Simulation summary

formula  system  method  remark  lower limit of log10 of the uptake-rate ratio Cu(111)/SiO2 at 150 °C  lower limit of log10 of the uptake-rate ratio Cu(111)/SiO2 at 250 °C  lower limit of log10 of the uptake-rate ratio Cu(111)/SiO2 at 350 °C  upper bound on log10 of the uptake-rate ratio, Cu(111) to SiO2, at 150 °C  upper bound on log10 of the uptake-rate ratio, Cu(111) to SiO2, at 250 °C  upper bound on log10 of the uptake-rate ratio, Cu(111) to SiO2, at 350 °C
bare Cu(111) versus amorphous SiO2 with 4.1 OH per nm²  initial uptake of tetrakis(tert-butoxo)hafnium after the inhibitor butylphosphonic acid (100 Pa; a layer with a one-molecule gap in each cell wherever it stays), precursor at 10 Pa  transition-state theory on optB88-vdW//r2SCAN+rVV10 (no better than guessing on published processes)  r2SCAN+rVV10 missed its lab check on sticking probabilities; first steps on ideal surfaces, not a film's selectivity; one patch of a glass that a learned potential made; the limits are for a further step that takes 1 s or no time; the slab has a lower form; this approach missed its lab check on selectivity; uptake on Cu(111) is rough; uptake on SiO2 may be too high  -32.8  -28.4  -25.3  -29.2  -25.2  -22.5